DFT results

crystal; space group; method; result
Mn₇FeCo₁₆Si₈; #225; r2SCAN meta-GGA; "density ρ 7.66 g cm⁻³; energy above the convex hull of competing phases -1 meV atom⁻¹; cohesive energy of the solid 4.87 eV atom⁻¹; total DOS at the Fermi energy 0.24 per eV per atom"
MgBe3O4; P1; HSE06 hybrid DFT; magnetization M 0.00 μ_B/atom
SbSe₃; #5; r2SCAN+rVV10; enthalpy of formation -0.10 eV atom⁻¹
Rh40Be19Si21; P4/mmm; r2SCAN meta-GGA; centroid of the occupied rhodium d states -4.05 eV